First-principles data

r2SCAN shifted to the HSE06 gap run on KCuZrF7 in Cmcm, No. 63 finished: index of refraction along a at a wavelength of 589 nm = 1.49, refractive index n_b at 589 nm = 1.52, index of refraction for c-polarized light (589 nm) = 1.51